Computed values

TiBe12 (I4/mmm) was studied in SCAN, where its energy of formation equals -0.1 eV per atom.
Within PBE, K₂Mg(CO₃)₂ (No. 166) is found to have an energy of formation of -1.9 eV per atom.
Within LDA, orthorhombic Mo₂C is found to have an energy of formation of -0.2 eV per atom. In experiments on it, the formation enthalpy is -52.3 kJ/mol (orthorhombic, 298 K).
Sc₃CrO₆ (No. 148) was studied in r2SCANh, where its energy of formation equals -3.6 eV per atom.
Within AM05, pyrite-type SiP2 (Pa-3) is found to have an energy of formation of -0.2 eV per atom.
Within rev-vdW-DF2, B1 SrTe is found to have an energy of formation of -1.8 eV per atom.
Within PBE, C15 ScAl₂ (No. 227) is found to have an energy of formation of -0.5 eV per atom. As measured, it has a formation enthalpy of -141.6 kJ/mol (reaction calorimetry).
Ce₃Pd₃Bi₄ (No. 220) was studied in optB86b-vdW, where its energy of formation equals -0.8 eV per atom.
Within PBE, delta-Y₂S₃ is found to have an energy of formation of -2.1 eV per atom. Experimentally, Y2S3 (P21/m) has a formation enthalpy of -1180 kJ/mol (298 K).
Within r2SCAN, ZnWO4 (P2/c) is found to have an energy of formation of -2.1 eV per atom. In experiments on it, the formation enthalpy is -1235 kJ/mol, or -2.134 eV/atom (298 K).
Within revTPSS, BaPd(IO₃)₄ (No. 1) is found to have an energy of formation of -0.7 eV per atom.
CsAg₅Te₃ (No. 136) was studied in RPBE, where its energy of formation equals -0.3 eV per atom.
Within PET-OMATPES (a learned potential that was trained on r2SCAN), at its own relaxed structure and not DFT's, NbCo₃ (No. 186) is found to have an energy of formation of 0.0 eV per atom. In experiments on NbCo3 (phase not stated), the formation enthalpy is -0.153 eV/atom (298 K).
Within HSE06+D3, ceria (CeO2) (Fm-3m) is found to have an energy of formation of -3.6 eV per atom. In experiments on CeO2 (Fm-3m), the formation enthalpy is -1088.7 kJ/mol (298 K).
Within optB88-vdW, Na₂WO₄ (No. 227) is found to have an energy of formation of -2.4 eV per atom. In the lab, Na2WO4 (Fd-3m) shows a formation enthalpy of -1541.8 kJ/mol, or -2.2828 eV/atom (cubic, 298 K).
Within PET-OMat (a learned potential that was trained on PBE), at its own relaxed structure and not DFT's, Ni2Si (Pnma) is found to have an energy of formation of -0.5 eV per atom. As measured, it has a formation enthalpy of -132 kJ/mol (anti-PbCl2 type, low-temperature form, 298 K).